Compound & System & Theory & Remark & Result \\
\hline
neutral Si–O bond hydrolysis in SiF$_3$–OSi(OH)$_3$ (SiO$_2$ cluster model) in water & 1 further explicit water, in pure water, associative path & PBE0-D3(BJ)/SMD//B3LYP-D4 & this method missed its lab check & TS4 Gibbs energy ΔG referenced to the separate reactants at 25 °C (Si–O bond rupture) 39.1 kJ mol⁻¹; Gibbs energy ΔG of the post-reactive complex relative to the reactants at infinite separation (25 °C) 24.2 kJ mol⁻¹ \\
Si–Si bond cleavage in the silicon cluster model SiF$_3$-SiF$_3$ by HF$_2$⁻ in aqueous solution & 3 further explicit waters, etchant at 1 mol/L, associative path & LC-ωPBE-D3(BJ)/SMD//B3LYP-D4 & this method missed its lab check; in ωB97M-V/SMD it lies below a neighboring minimum, so is no barrier from that side & Gibbs free energy of the fourth transition state (2 H transfers) relative to the separated reactants at 25 °C -39.5 kJ mol⁻¹ \\